Calculations on a Ta-on-Ga substitution in alpha-gallium oxide (1 in every 16 substituted) with DFT (LDA) (remark: doubtful: the moment doesn't fit the electron count, so bands are partly filled on this k-mesh) yield a net spin moment of the cell of 1.48 μB and a largest spin moment on one atom of 0.873 μB. With PBEsol+U, we obtain for a neutral F monovacancy (site 2 of 2) in post-perovskite sodium nickel fluoride (30-atom simulation cell) (remark: not the ground state) a net spin moment of the cell of 11 μB and a largest spin moment on one atom of 1.829 μB. Calculations on Pb substituting for Al (4-fold site) in Al4TiO8 in C2/m (1 in 12) with DFT-r2SCAN yield a net spin moment of the cell of 1 μB and a largest spin moment on one atom of 0.156 μB. With LDA+U, we obtain for a Mn-on-Ru substitution in half-Heusler RuSbV in F-43m, No. 216 (1 in every 8 substituted) (remark: doubtful) a net spin moment of the cell of 0.999 μB and a largest spin moment on one atom of 3.416 μB. Calculations on a Bi-on-Ge substitution (4-fold site) in germanium nitride in I4_1/amd, No. 141 (1 in every 12 substituted) with DFT (LDA) (remark: doubtful) yield a net spin moment of the cell of 0.163 μB and a largest spin moment on one atom of 0.033 μB. Calculations on a neutral Rh monovacancy in RhScZn4 in F-43m, No. 216 (24-atom simulation cell) with optB86b-vdW (remark: doubtful) yield a net spin moment of the cell of 1 μB. With BLYP, we obtain for a Ga-on-Si substitution in GeN2OSi in Cc, No. 9 (x_Ga = 16.7%) a net spin moment of the cell of 1 μB and a largest spin moment on one atom of 0.164 μB. With HSE06+D3(BJ), we obtain for a Gd-on-Hf substitution in 1T-hafnium ditelluride in P-3m1, No. 164 (1 in every 9 substituted) a net spin moment of the cell of 6.933 μB and a largest spin moment on one atom of 6.893 μB. With DFT-r2SCAN, we obtain for a neutral In vacancy in InGaAl2N4 in I-42m (40-atom cell) a net spin moment of the cell of 3 μB and a largest spin moment on one atom of 0.540 μB. Calculations on an As-on-O substitution in anatase (titanium dioxide) (1 in every 20 substituted) with DFT-r2SCAN yield a net spin moment of the cell of 1 μB and a largest spin moment on one atom of 0.400 μB. Calculations on a Bi-on-Ge substitution in alpha-PbO2-type germanium dioxide (1 in every 8 substituted) with vdW-DF2 (remark: doubtful) yield a net spin moment of the cell of 0.256 μB and a largest spin moment on one atom of 0.048 μB. With PBEsol+SOC, we obtain for Fe substituting for In in wolframite-type InVO4 in P2/c (1 in 4) a net spin moment of the cell of 4.996 μB, a largest spin moment on one atom of 3.862 μB and a largest orbital moment on one atom, in size of 0.022 μB. With DFT-r2SCAN, we obtain for a Te-on-Mg substitution in karrooite (magnesium dititanate) (1 in every 6 substituted) a net spin moment of the cell of 2 μB and a largest spin moment on one atom of 0.212 μB. Calculations on a Mn-on-Cu substitution in CuNiRu2 in P4/mmm, No. 123 (1 in every 9 substituted) with MS-B86bl (remark: doubtful) yield a net spin moment of the cell of 0.753 μB. Calculations on a N-on-O substitution (next to 2 Fe and 2 Ti) in iron dititanate in P-1, No. 2 (1 in every 20 substituted) with DFT-r2SCAN (remark: doubtful) yield a net spin moment of the cell of 0.041 μB and a largest spin moment on one atom of 3.686 μB. Calculations on a Zn-on-In substitution (next to 3 P and 1 Sb) in Al4In2P3Sb3 in P3m1, No. 156 (1 in every 8 substituted) with vdW-DF (remark: doubtful) yield a net spin moment of the cell of 0.000 μB and a largest spin moment on one atom of 0.000 μB. With vdW-DF-C09, we obtain for a neutral S monovacancy in BaO8S2Zn in P-3, No. 147 (36-atom simulation cell) a net spin moment of the cell of 6 μB and a largest spin moment on one atom of 1.399 μB. Calculations on a Cu-on-Mn substitution (next to 3 Br and 3 Cl) in ordered MnClBr0.5I0.5 in Cm, No. 8 (1 in every 8 substituted) with r²SCAN+rVV10 (remark: doubtful: the moment doesn't fit the electron count, so bands are partly filled on this k-mesh) yield a net spin moment of the cell of 4.227 μB and a largest spin moment on one atom of 4.572 μB. With DFT-HSE06, we obtain for Ta substituting for Nb in NbMoSeTe3 in P3m1 (1 in 4) a net spin moment of the cell of 3.767 μB and a largest spin moment on one atom of 0.695 μB. Calculations on a neutral Bi monovacancy (site 3 of 3) in bismuth sulfide in P-1, No. 2 (30-atom simulation cell) with TASK (remark: doubtful) yield a net spin moment of the cell of 0.332 μB and a largest spin moment on one atom of 0.047 μB. Calculations on an Ag-on-Zn substitution (site 3 of 4) in BeS3Te2Zn4 in R3m, No. 160 (x_Ag = 6.25%) with DFT-HSE06 (remark: doubtful: a missing or small moment may come from starting with too little spin, or none) yield a net spin moment of the cell of 0.000 μB and a largest spin moment on one atom of 0.000 μB. With DFT-PBEsol, we obtain for a neutral Sc vacancy in ScZn2BiO6 in R3 (40-atom cell) a net spin moment of the cell of 3 μB and a largest spin moment on one atom of 0.233 μB. Calculations on a Sn-on-Al substitution (site 1 of 2) in ordered In0.5Ga0.5AlS3 in R3, No. 146 (1 in every 6 substituted) with DFT-HSE06 (remark: doubtful) yield a net spin moment of the cell of 0.500 μB and a largest spin moment on one atom of 0.128 μB. Calculations on a P-on-Te substitution in H4La2Te in R-3m, No. 166 (x_P = 25%) with DFT-PBEsol yield a net spin moment of the cell of 0.945 μB and a largest spin moment on one atom of 0.467 μB.